Crystal	Space group	System	Method	Remark	Highest optical phonon frequency at Γ [1/cm]
TiCoGe	P6̄2m	+3.6% biaxial strain in the (0001) plane	PET-OMat-S (machine-learned potential)	without LO-TO splitting	285